compound  symmetry  system  functional  remark  result
amorphous multicomponent oxide with In, Ga and Zn cations in a mole ratio of 2:3:1  -  O atom (of a hydroxyl; neighbours Ga at 2.00 Å (which has 4 O), In at 2.28 Å (5 O), Zn at 2.37 Å (5 O); H at 0.974 Å; 0.97 Å from the defect) at interstitial H (charge +1; as a hydroxyl; nearest metals Ga at 2.4 Å, Zn at 2.8 Å, In at 2.8 Å, In at 3.4 Å and In at 3.5 Å)  LAK with a full core hole on r2SCAN geometries  such values missed their lab check; a learned potential made the glass  shift of the onset of the O K-edge absorption (relative to the same atom without the defect) 2.24 eV; shift of the centroid of the O K-edge absorption (relative to the same atom without the defect) 0.66 eV
cubic titanium carbide TiC  Fm$\bar{3}$m  osmium diffusing by the vacancy mechanism, substitutional on the C site, paired with a C vacancy, chemical potentials limited by the elemental phases or spontaneous vacancy formation, competing compounds neglected  RPBE on r2SCAN geometries  the same calculation in r2SCAN missed its lab check; an upper bound; diffusion in real samples may be far faster  activation energy of diffusion with equilibrium vacancies (Ti-rich) 0.98 eV; activation energy of diffusion with equilibrium vacancies (C-rich) 1.48 eV
bare (111)B face of GaAs reconstructed with 2×2 periodicity  -  reaction CBr4(g) → CBr3* + Br* (dissociative adsorption) at two atoms of one trimer (bare As and bare As), in-plane supercell area 1.66 nm²  r2SCAN+rVV10  -  length of the new C-As bond in the product 2.01 Å; length of the new Br-As bond in the product 2.41 Å
amorphous multicomponent oxide with In, Ga and Zn cations in a mole ratio of 3:2:1  -  Zn atom (bonded to 4 O at 1.93 to 2.16 Å), pristine structure from quench run 6  r2SCAN with semicore states  such values missed their lab check; a learned potential made the glass  quadrupole coupling C_Q of ⁶⁷Zn 30.3 MHz
gaseous Mo(cod)(CO)2  -  name: dicarbonyl(1,5-cyclooctadiene)molybdenum  G0W0@ωB97X-D3(BJ)//ωB97X-D3(BJ)  not checked against measurements  binding energy of occupied level 7 (counted from the highest, with levels of like energy grouped) 11.8 eV; binding energy of occupied level 8 (counted from the highest, with levels of like energy grouped) 12.2 eV; binding energy of occupied level 9 (counted from the highest, with levels of like energy grouped) 12.7 eV; binding energy of occupied level 10 (counted from the highest, with levels of like energy grouped) 12.9 eV; binding energy of occupied level 11 (counted from the highest, with levels of like energy grouped) 13.4 eV; binding energy of occupied level 12 (counted from the highest, with levels of like energy grouped) 14.0 eV
α-Al$_{2}$O$_{3}$  -  Ta$_\text{Al}$, overall spin moment 1 μB when the defect charge is -3, 0 μB when it is -4, metastable arrangement when it is -4  DFT-r2SCAN  one charge is never the lowest (negative U); one charge would lose its carrier to a band; such barriers missed their lab check, and real ones can be far lower  classical capture barrier from the configuration-coordinate curves (electron capture at charge -3) 0.43 eV; Marcus capture barrier (electron capture at charge -3) 0.42 eV
α-quartz O$_{2}$Si  P3$_{2}$21  Al$_\text{Si}$–H$_\text{i}$ pair, spin state with total moment 1 μB for defect charge -1 and 0 μB for defect charge -2  DD-r2SCAN  one charge is never the lowest (negative U); the pair isn't bound at some charges; such values missed their lab check  relaxation energy (charge -1, from the geometry of charge -2) 2.83 eV; relaxation energy (charge -2, from the geometry of charge -1) 2.64 eV
hydroxylated m-ZrO$_{2}$($\bar{1}$11) with 4.5 bridging OH/nm²  -  band of the Zr-O stretch of O bonded to Hf and Zr (mixed with the symmetric Hf-O stretch of O bonded to Hf and Zr; the higher in wavenumber of 2 such; one mode per cell) at the reacting site after the step O-H* + O-HfCl3* → (O)2HfCl2* + HCl (earlier: HfCl4 binds at O-H and loses Cl as HCl), 1.3 nm² per periodic cell  r2SCAN+rVV10  such values missed their lab check in r2SCAN+rVV10; the product may have lower forms  harmonic wavenumber 729 cm-1; harmonic wavenumber with D in place of H 740 cm-1
substitutional Sb at the Ni site 3.3 Å below the Ni/Si-terminated NiSi(010) surface  -  lattice parameters b < a < c  BEEF-vdW on rescaled rev-vdW-DF2 geometries  the same calculation in rev-vdW-DF2 missed its lab check on pure metals; metastable, as a structure with a displaced host atom lies over 1 eV lower  substitution energy (Sb taken from gaseous SbH3 minus 3/2 H2, Ni returned to ferromagnetic solid Ni) 2.91 eV; segregation energy (from the like site 5.0 Å deep, negative if this site is favored) -0.17 eV
CO$_{2}$* → CO* + O* on Mo(321) at a CO precoverage of 9.0 nm⁻²  -  slab cell with a surface area of 1.11 nm²  harmonic transition-state theory on r2SCAN+rVV10//rev-vdW-DF2  the same calculation in rev-vdW-DF2 missed its lab check on clean surfaces' barriers; the surface itself rearranges; the layer rearranges into a lower form than its reference; the layer rearranges into a higher form than its reference, and a lower one may exist; the layer has a lower arrangement that the search missed; the barrier may be far too high, as the path may not begin at the reactant's lowest pose; the search may have missed a lower arrangement of the layer  log10 of the backward rate constant in s⁻¹ (300 °C, per site at unit coverages) 1.2
Si(100)-(2×1), with one Cl on each dimer atom  -  etch step Cl(g) → Cl (on its neighbour Si), with none of the surface's bonds parted (the first reaction of Cl• near the Si-Si back bond of (*Si)2(*SiCl)SiCl; doped with As; As in place of a subsurface Si, two bonds from the site), 1.18 nm² cell  r2SCAN+rVV10  this method missed its lab check on barriers; a lower path may exist; another bond may react more easily; semilocal DFT tends to lower or remove radicals' barriers; the etchant has already bound at the start; the saddle may be that of another motion; without the halogen atom's spin-orbit coupling  transition-state energy (relative to the separated reactants) -2.63 eV
hexagonal niobium silicide NbSi$_{2}$  P6$_{2}$22  iridium diffusing by the vacancy mechanism, substitutional on the Nb site, paired with V_Nb  DFT-r2SCAN  not checked against measurements; an upper bound; activation energies built on it missed their lab check  migration barrier (along [010]) 5.05 eV; upper bound on the migration barrier (in all three dimensions) 5.22 eV; top of the highest hop in which the guest moves (above the lowest guest-vacancy pair) 4.27 eV
the gas-phase dissociative electron attachment e⁻ + Sc(iPr)Cl2 → Sc(iPr)Cl + Cl⁻  -  -  B2GP-PLYP-D3(BJ)//ωB97X-D3(BJ)  not checked against measurements  thermochemical threshold energy at 0 K 1.89 eV
orthorhombic nickel germanide NiGe  Pnma  MnP-type cell with c > a > b, [010] shear loading on (101), otherwise stress-free  DFT-PBEsol  -  true shear stress (at 11.4% shear strain) 7.81 GPa; true shear stress (at 11.8% shear strain) 7.45 GPa; true shear stress (at 12.2% shear strain) 7.49 GPa; true shear stress (at 14% shear strain) 7.41 GPa
Si3Ge (P-4m2) with In on 3.12% of the Ge sites (3.8×10²⁰ cm⁻³)  -  ordered alloy, periodic array of neutral dopants, at the undoped r2SCAN lattice, no spin-orbit coupling  DFT-r2SCAN  not checked against measurements  energy of the conduction valley at 0.33 of the way from Γ to Z relative to the band edge (undoped host) 0.189 eV; change on doping in the energy of the conduction valley at 0.33 of the way from Γ to Z relative to the band edge 0.000 eV
Si dangling-bond defect of the Si_2O≡Si type near the interface of HfSiO$_{4}$ on Si(001)  -  0.7 Å into the Si from interface 1, the upper (001) face of Si against HfSiO4, total charge 0, reaction: among the atoms of Si• + HCl, a step that breaks O-Hf and O-H and forms Si-H and Si-Cl  r2SCAN + transition-state theory with a kT/h prefactor  one path at one site in one model; a more direct path may be much lower; not checked against measurements  log10 of the zero-point-corrected reverse rate per second (at 125 °C) -2.1; log10 of the zero-point-corrected reverse rate per second (at 400 °C) 4.2
GaSb (space group F-43m) doped with Si to 1.1×10²¹ cm⁻³ (6.25% substitution of Sb)  -  neutral dopant repeated periodically, cell clamped at the dopant-free r2SCAN+rVV10 lattice, SO coupling ignored  DFT-r2SCAN  not checked against measurements  shift of the valence band edge on doping (aligned at the host's cores) 0.080 eV; spectral weight kept by the valence band edge 99 %; share of the valence band edge on Si 2.6 %; shift of the conduction band edge on doping (aligned at the host's cores) 0.085 eV; spectral weight kept by the conduction band edge 99 %; share of the conduction band edge on Si 2.5 %
amorphous multicomponent oxide with In, Ga and Zn cations in a mole ratio of 1:4:1  -  Ga atom (bonded to 4 O; 3.80 Å from the defect) at an O vacancy (charge +2; the missing O was bonded to 1 In, 1 Ga and 1 Zn; nearest metals Zn at 2.2 Å, In at 2.4 Å, Ga at 2.7 Å, Ga at 3.2 Å and Ga at 3.8 Å)  DFT-r2SCAN  such values missed their lab check; a learned potential made the glass  quadrupole coupling C_Q of ⁷¹Ga 11.9 MHz; field-gradient asymmetry η 0.51
gas-phase dissociative electron attachment e⁻ + LaCp2(SH) → LaCp(SH) + Cp⁻  -  -  B2GP-PLYP-D3(BJ)//ωB97X-D3(BJ)  not checked against measurements  thermochemical threshold energy at 0 K 2.81 eV
clean As-terminated Si(001)-(2×1)  -  reaction Ga (adatom) + As (top layer) → Ga (top layer) + As (adatom) (an adatom's exchange into the top layer), in-plane supercell area 2.36 nm²  r2SCAN+rVV10  not checked against measurements  activation barrier 1.56 eV; reverse barrier 1.21 eV
cubic intermetallic PdAl  P2$_{1}$3  O$_\text{i}$–V$_\text{Al}$ pair  DFT-PBEsol  not checked against measurements; a lower pair with a displaced host atom isn't counted; only metastable, as the same atoms are lower as a pair  formation energy relative to that of O's most stable site (extreme Pd-rich limit, where a native defect costs no energy) 0.70 eV; formation energy relative to that of O's most stable site (extreme Al-rich limit, where a native defect costs no energy) 3.19 eV; formation energy relative to that of O's most stable site (chemical potentials midway between their two extremes) 1.59 eV
hafnium zirconium oxide HfZrO$_{4}$  Pc  W$_\text{Hf}$–H$_\text{i}$ pair, polar orthorhombic phase, Hf and Zr in alternate (001) planes, charge 0, spin 1/2, about C1 symmetry, nucleus: Hf with 7 O at 2.04 to 2.28 Å, 3.82 Å from the atom with the most spin  DD-PBE0 on HSE06 geometries  -  net spin on the atom (in its Voronoi cell) 0.003 electrons
polar Pca2₁ ZrO$_{2}$ with cation-site fractions of 3.12% Ba and 3.12% Mo  -  stress-free, single Zr$_{30}$BaMoO$_{64}$ special quasirandom structure, lowest-barrier path found without constraints for polarization reversal in 32 formula units  DFT-PBEsol  not checked against measurements  switching barrier 13.8 meV per formula unit
step in which adsorbed cyclo[CH$_{2}$CH$_{2}$CH$_{2}$CH$_{2}$CH$_{2}$CH$_{2}$] gives up H to the Si/Ti-terminated TiSi$_{2}$(131) surface of the C54 phase (axes a < b < c), leaving cyclo[CH$_{2}$CH$_{2}$CH$_{2}$CH$_{2}$CH$_{2}$CH]*  -  -  rev-vdW-DF2  this method missed its lab check  activation barrier from the adsorbed reactant 0.91 eV; energy of the transition state relative to the gas-phase reactant 0.09 eV